monoclinic ScYGaN3 (scandium yttrium gallium nitride) (No. 15) / DFT (r2SCAN) / hole effective mass mh* harmonically averaged over directions: 0.343 mₑ
rock-salt lithium chloride, biaxial ε∥ = +1.6%, (110) plane / PBE+D2 (remark: doubtful) / hole effective mass mh* harmonically averaged over directions: 1.142 mₑ
monoclinic ZrHf3S5Se3 (No. 8), biaxial ε∥ = -1%, (100) plane / PBE+D3(BJ) (remark: doubtful: the gap is so narrow that the bands may be inverted) / hole effective mass mh* harmonically averaged over directions: 0.249 mₑ
CdZn4S5 (R3m), +2.4% biaxial strain in the (10-10) plane, other dimensions held / DFT-PBE / hole effective mass mh* harmonically averaged over directions: 0.550 mₑ / total energy per atom referenced to zero strain: 12.97 meV/atom / mean in-plane normal stress in the tension-positive convention: 3.812 GPa
Sc6InN7 (Immm), +2.25% shear strain between [100] and [001] / DFT (LDA) (remark: doubtful: the gap is so narrow that the bands may be inverted) / hole effective mass mh* harmonically averaged over directions: 0.436 mₑ
trigonal InB2N3 (No. 156), -2.4% [0001] uniaxial strain / DFT-PBEsol (remark: doubtful: the gap is so narrow that the bands may be inverted) / hole effective mass mh* harmonically averaged over directions: 0.854 mₑ
GaSc3O6 (R3) / DFT-PBEsol (remark: doubtful) / hole effective mass mh* harmonically averaged over directions: 1.552 mₑ
monoclinic YScIn2N4 (yttrium scandium indium nitride) (No. 6), (001) plane strained biaxially by +3%, remaining dimensions unchanged / DFT (r2SCAN) / hole effective mass mh* harmonically averaged over directions: 0.694 mₑ / mean in-plane normal stress in the tension-positive convention: 12.11 GPa
ScBN2 (Pmm2) / rev-vdW-DF2 / hole effective mass mh* harmonically averaged over directions: 1.241 mₑ
trigonal MgZn3O4 (magnesium zinc oxide) (No. 156), biaxial ε∥ = +0.8%, (0001) plane / PBEsol+D3 / hole effective mass mh* harmonically averaged over directions: 0.652 mₑ / total energy per atom referenced to zero strain: 0.911 meV/atom / mean in-plane normal stress in the tension-positive convention: 1.443 GPa
10H-zinc sulphide (No. 186), under 3 GPa / DFT-PBE / hole effective mass mh* harmonically averaged over directions: 0.406 mₑ [observed: ZnS (phase not stated) at ambient pressure: hole mass 0.58 m_e]
Pb2BiVO6 (Amm2) / DFT-PBE / hole effective mass mh* harmonically averaged over directions: 0.820 mₑ